When a pair made of a C substitutional on O and a F substitutional on O in corundum (Al<sub>2</sub>O<sub>3</sub>) (charge 0, spin 1/2, about C1 symmetry, nucleus: O with 4 Al at 1.84 to 1.97 Å, 2.86 Å from the atom with the most spin) is calculated with DFT-HSE06, the isotropic hyperfine parameter a for ¹⁷O is -13.2 MHz, the anisotropic ¹⁷O hyperfine coupling constant b (A∥ = a + 2b) is -3.32 MHz, the C<sub>Q</sub>(¹⁷O) is 2.41 MHz, the η is 0.70, the N↑ − N↓ in the atom's Voronoi cell is 0.021 electrons and the s-orbital spin population in the atom's PAW sphere is 0.002 electrons. We ran DD-r2SCAN on a pair made of a C substitutional on O and an O monovacancy in m-HfO<sub>2</sub> (3-fold Hf-coordinated O site (mean distance 2.08 Å) and 3-fold Hf-coordinated O site (mean distance 2.08 Å), total magnetic moment 1 μB for q = +3 and 0 μB for q = +2, metastable configuration for q = +2) (remark: it has rearranged away from the named sites; one charge is never the lowest (negative U); such values missed their lab check) and found that its E<sub>em</sub> for electron capture at q = +3 (vertical, if radiative) is 2.05 eV and its vertical absorption energy for exciting an electron from the defect at charge +2 to the conduction band is 4.49 eV. We ran LAK on r2SCAN geometries on an In atom (with a share of the trapped electrons; neighbours O at 2.06, 2.16, 2.18 and 2.43 Å; nearest metal In at 2.85 Å; 2.09 Å from the defect) at an O vacancy holding one H (charge -1; as H on metal; the missing O was bonded to 3 In and 1 Zn; nearest metals In at 2.1 Å, In at 2.1 Å, Zn at 2.2 Å, In at 2.6 Å and Zn at 3.7 Å) in amorphous InGaZnO_x (In/Ga/Zn molar ratio 10/1/1) (remark: such values missed their lab check, which had only other elements; a learned potential made the glass; it may ionize in a larger cell; metals trap two of the electrons, and in HSE06 such forms are almost never as stable as charge +1) and found that its indium-115 quadrupolar coupling C_Q is -230 MHz and its quadrupole asymmetry parameter η is 0.54. We ran r2SCAN ΔSCF on r2SCAN+rVV10 geometries on a C atom (in C4H11NSi; bonded to 2 H, N and C, and to Mo of the surface) of reacted SiH3(NEt2) (split into C4H11NSi (on Mo) and 2 × H (on Mo)) on adsorbate-free Mo (110) facet (surface coverage 0.89 nm⁻²) (remark: not checked against measurements; other products may be lower) and found that its core-level C 1s binding-energy shift (relative to C bonded to 2 H, N and C in gaseous SiH3(NEt2), after adding the adsorbate-free surface's work function) is -0.70 eV, its initial-state part of the C 1s shift (relative to C bonded to 2 H, N and C in gaseous SiH3(NEt2), after adding the adsorbate-free surface's work function) is 2.02 eV and its final-state (screening) part of the C 1s shift (relative to C bonded to 2 H, N and C in gaseous SiH3(NEt2), after adding the adsorbate-free surface's work function) is -2.72 eV. When Sc on Ga's site next to Zn on Ga's site in wurtzite GaN (P63mc) (charge -1, atom: Zn with 4 N at 2.02 Å, part of the defect) is calculated with r2SCAN ΔSCF (remark: such values missed their lab check, which had only other elements), the ΔE<sub>B</sub>(Zn 2p) relative to Zn_Ga (q = -1) is 0.05 eV, the initial-state term of ΔE<sub>B</sub>(Zn 2p) (reference: Zn on the Ga site, defect charge -1) is 0.10 eV and the final-state contribution to the Zn 2p core-level shift relative to Zn on the Ga site in charge state -1 is -0.05 eV. When a Ru substitutional on In in bixbyite In<sub>2</sub>O<sub>3</sub> (charge +1, spin 1, on the In site with 6 O at a mean 2.18 Å, about Ci symmetry, nucleus: Ru with 6 O at 1.97 to 2.05 Å, part of the defect and with the most spin) is calculated with DFT-HSE06 (remark: transition-metal guests' couplings missed their lab check; the orbital term is left out, and may be large), the ¹⁰¹Ru HFC tensor eigenvalue with the smallest absolute value is 38.3 MHz, the ¹⁰¹Ru A-tensor eigenvalue with the second-largest absolute value is 91.8 MHz, the largest-magnitude principal value of the ¹⁰¹Ru hyperfine tensor is 94.8 MHz and the core-polarisation contribution to the isotropic ¹⁰¹Ru hyperfine constant is 22.2 MHz. We ran ωB97M-V//ωB97X-D3(BJ) on the gas-phase protolysis SiHCl2OH + H2O → SiCl2(OH)2 + H2 and found that its ΔH<sub>r</sub>(T = 298 K) is -100.1 kJ/mol, its ΔG<sub>rxn</sub> (100 °C, 1 bar) is -89.4 kJ/mol, its ΔG<sub>rxn</sub> (200 °C, 1 bar) is -86.9 kJ/mol, its ΔG<sub>rxn</sub> (300 °C, 1 bar) is -84.8 kJ/mol and its ΔG<sub>rxn</sub> (400 °C, 1 bar) is -82.8 kJ/mol. We ran r2SCAN+rVV10 on the band of the O-H stretch of hydrogen-bonded OH bonded to Si (one mode per cell) at the reacting site before the step O-H* + O-HfI3* → (O)2HfI2* + HI (earlier: HfI4 binds at O-H and loses I as HI) on amorphous SiO<sub>2</sub> surface model (OH coverage = 4.1 nm⁻²) (lateral cell size 1.5 nm²) (remark: one small patch, and a learned potential made the glass) and found that its average length of the stretching bonds is 0.974 Å, its longitudinal Cartesian force constant between the bonded atoms is 43.7 eV/Å² and its d(H···O) is 1.83 Å. When an As atom (bonded to 4 Ta of the surface) of reacted AsH3 (split into As (on Ta) and 3 × H (on Ta)) on adsorbate-free Ta (110) facet (surface coverage 0.81 nm⁻²) is calculated with r2SCAN ΔSCF on r2SCAN+rVV10 geometries (remark: not checked against measurements; other products may be lower), the XPS chemical shift of As 3d5/2 vs. As bonded to 3 H in AsH<sub>3</sub>(g) (adsorbate-free surface work function added) is -4.39 eV, the As 3d5/2 binding-energy shift excluding final-state relaxation, with the pre-adsorption surface work function added (reference: As bonded to 3 H in gas-phase AsH<sub>3</sub>) is -0.16 eV and the final-state (FS) term of the As 3d5/2 CLS (ref. As bound to 3 H in AsH<sub>3</sub> gas, adsorbate-free surface WF added) is -4.23 eV. When Ge on La's site next to N on O's site in hexagonal La2O3 (P-3m1) (charge +3, spin 1/2, on the O site with 4 La at a mean 2.39 Å, about C1 symmetry, nucleus: N with 1 O at 1.35 Å, 1 Ge at 1.91 Å and 2 La at 2.71 to 2.86 Å, part of the defect and with the most spin) is calculated with DFT-HSE06 (remark: the sign means little, as η is near 1), the e²Qq/h (¹⁴N) is 4.01 MHz and the η is 0.98. We ran RPBE on r2SCAN geometries on the O PKA in GaInO<sub>4</sub>Zn (layered, Ga/Zn ordering, b < a < c, PKA with 2 Ga and 2 Zn nearest neighbours, 182 atoms, 0 K, fired about 3° off the backward direction of one bond, 62° from the closest bond, 102° from [001], track passing 1.0 Å from the O atom 4.2 Å ahead, one simulation of a 15.7 eV kick) (remark: not checked against measurements) and found that its total formation energy of the relaxed residual defects is 5.48 eV. We ran r2SCAN+rVV10//rev-vdW-DF2 on Ru(acac)2(CO)2 adsorbed on Ru(0001) precovered with 5.7 NH per nm² (1.59 nm² cell, acac: acetylacetonate) (remark: the same calculation in rev-vdW-DF2 missed its lab check on clean surfaces) and found that its E<sub>ads</sub> − E<sub>ads</sub>(clean surface), positive if weaker is 0.75 eV. When an N dangling bond (backed by two Si and one Al) with added F near the interface of Si3N4 on the polar faces of Al0.25Ga0.75N (1.1 Å into the amorphous Si3N4 from interface 1, the metal face, (0001), of Al0.25Ga0.75N against Si3N4) is calculated with DFT-HSE06 (remark: one site in one model; the passivant doesn't stay bonded at the defect; the defect moves or rebonds away from this site), the net spin moment of the cell at charge -1 is 1 μ_B, the shortest bond length of the F atom, to Si, charge state -1 is 1.685 Å, the intrinsic atomic orbital charge, F atom, q = -1 is -0.50 e and the Hirshfeld spin on the main spin-bearing atom, N, q = -1 is 0.55 μ_B. We ran r2SCAN on HSE06 geometries on Rh on Ti's site in rutile TiO2 (P42/mnm) (charge 0, spin 1/2, about C2h symmetry, nucleus: O with 3 Ti at 1.94 to 1.98 Å, 4.08 Å from the atom with the most spin, mean of 4 alike, the higher in isotropic coupling's size of 2 such) and found that its C<sub>Q</sub>(¹⁷O) is 1.35 MHz and its N↑ − N↓ in the atom's Voronoi cell is 0.005 electrons. We ran DFT-PBEsol on polar orthorhombic (Pca21) ZrO2 with Sr on 6.25% of the cation sites and compensating vacancies on 3.12% of the O sites (clamped to the polar phase's (111) plane at 0% biaxial strain, in its own lowest orientation, one quasi-random Zr30Sr2O62 cell) (remark: not checked against measurements) and found that its shortest lattice parameter of the pseudocubic cell is 5.057 Å, its intermediate pseudocubic lattice parameter is 5.123 Å and its longest pseudocubic axis is 5.277 Å. We ran BEEF-vdW on rev-vdW-DF2 geometries on an ordered monolayer of the sulfonic acid C10H5F17O3S (R-SO3H → RSO3* + H*, R = 1H,1H,2H,2H-perfluorodecyl, H* on a surface anion) on pristine (110) surface of rutile SnO<sub>2</sub> (remark: this kind of calculation missed its lab check; sensitive to the slab's thickness) and found that its SAM packing density with the lowest energy per adsorbate (1.86 vs 2.33 vs 3.11) is 2.33 molecules/nm².